Compound  Symmetry  Case  Method  Result
BCaCo2P  I4mm  -  DFT-PBEsol  computed Eg 0.0 eV
Mg4Sr5Zn  P4/mmm  -  DFT-PBEsol  computed Eg 0.0 eV
Ga2LaRh3  P6/mmm  neutral C at an interstitial site, supercell size: 36 atoms, reference: pure elements  DFT-r2SCAN  formation energy 1.7 eV
As4BeGe2Zn  I-4  -  DFT-r2SCAN  length of lattice vector a 5.530 Å; unit-cell parameter c 11.05 Å